Computed values

CH3Br(ads) → CH3(ads) + Br(ads) on the Mo(111) surface by rev-vdW-DF2 (remark: this method missed its lab check) => activation barrier from the adsorbed reactant 0.10 eV, energy of the transition state relative to the gas-phase reactant -0.64 eV
CH2CCH(ads) → CH2CC(ads) + H(ads) on the Ir(211) surface by RPBE//rev-vdW-DF2 => activation barrier from the adsorbed reactant 0.43 eV
CO2* → CO* + O* on Rh(111) with 6.0 × 10¹⁴ O atoms/cm² present beforehand, slab cell with a surface area of 1.01 nm² by optB88-vdW//rev-vdW-DF2 (remark: the same calculation in rev-vdW-DF2 missed its lab check on clean surfaces' barriers; the barrier may be too high, as the path starts above the reactants' lowest state) => activation barrier from the adsorbed reactant 1.39 eV, reverse activation barrier from the separately adsorbed products 1.41 eV, energy of the transition state relative to the gas-phase reactant 1.04 eV, energy of the transition state less that on the clean surface, both relative to the gas 0.74 eV
reaction Al(dmap)Cl* → Al(dmap)* + Cl* on Al/Ni-terminated NiAl(110), dmap: 1-dimethylamino-2-propoxide by r²SCAN+rVV10//rev-vdW-DF2 (remark: the same calculation in rev-vdW-DF2 missed its lab check; the top lies below the separated reactants or products) => activation barrier from the adsorbed reactant 0.76 eV
cyclo[CH2CH2CH2CH2CHCH]* → cyclo[CH2CH2CH2CHCHCH]* + H* on Ru(10-15) by r²SCAN+rVV10//rev-vdW-DF2 (remark: the same calculation in rev-vdW-DF2 missed its lab check) => activation barrier from the adsorbed reactant 0.01 eV, energy of the transition state relative to the gas-phase reactant -2.18 eV
fragmentation of adsorbed SiFCH3 into CH3 and SiF adspecies on Si-terminated TiSi2(111), Strukturbericht C54 by optB88-vdW//rev-vdW-DF2 (remark: the same calculation in rev-vdW-DF2 missed its lab check; the surface itself rearranges) => activation barrier from the adsorbed reactant 1.47 eV
surface reaction NO(ads) → N(ads) + O(ads) on Si-terminated t-MoSi2(112), t = tetragonal by rev-vdW-DF2 (remark: this method missed its lab check; the surface itself rearranges) => activation barrier from the adsorbed reactant 0.16 eV